{"compound": "LiCuO2", "space_group": "C2/m, No. 12", "method": "DD-r2SCANH with spin-orbit coupling", "calculated bandgap [eV]": 2.3}
{"compound": "CuAuI2", "space_group": "Cmme, No. 67", "method": "DFT-HSE06", "calculated bandgap [eV]": 2.1}
{"compound": "Na2TcF6", "space_group": "P-3m1, No. 164", "method": "DFT-r2SCAN", "calculated bandgap [eV]": 2.8}
{"compound": "Tl2F3", "space_group": "P2_1/c, No. 14", "method": "r2SCAN+rVV10", "calculated bandgap [eV]": 3.0}
{"compound": "Na2TeBr6", "space_group": "P-31m, No. 162", "method": "HSEsol", "calculated bandgap [eV]": 3.0}
{"compound": "CsAu2As", "space_group": "Cmcm, No. 63", "method": "DFT-HSE06", "calculated bandgap [eV]": 1.5}
{"compound": "Li2BeF4", "space_group": "Pmn21", "method": "DFT-r2SCAN", "calculated bandgap [eV]": 8.4}
{"compound": "RbBiOF2", "space_group": "P4/nmm, No. 129", "method": "DFT-r2SCAN", "calculated bandgap [eV]": 3.9}
{"compound": "BaSr2HfB2O8", "space_group": "P-3m1, No. 164", "method": "DFT-HSE06", "calculated bandgap [eV]": 5.3}
{"compound": "BaBeTe2", "space_group": "C2/c, No. 15", "method": "DFT-HSE06", "calculated bandgap [eV]": 2.2}
{"compound": "Y2Te3", "space_group": "Pnma", "method": "DFT-HSE06", "calculated bandgap [eV]": 0.6}
{"compound": "CaCu5-type LaCu5", "space_group": "P6/mmm", "method": "DFT-r2SCAN", "calculated bandgap [eV]": 0.0, "expt.": "band gap 0 eV (Haucke compound, a metal, no gap)"}
{"compound": "MoSI", "space_group": "F-43m, No. 216", "method": "HSEsol", "calculated bandgap [eV]": 1.8}
{"compound": "PdInSn", "space_group": "F-43m, No. 216", "method": "DFT-r2SCAN", "calculated bandgap [eV]": 0.0}
{"compound": "CeMgF6", "space_group": "Fm-3m, No. 225", "method": "DD-RSH-CAM with spin-orbit coupling", "calculated bandgap [eV]": 11.6}
{"compound": "Ba2MgF6", "space_group": "I4/m, No. 87", "method": "r2SCAN0", "calculated bandgap [eV]": 10.0}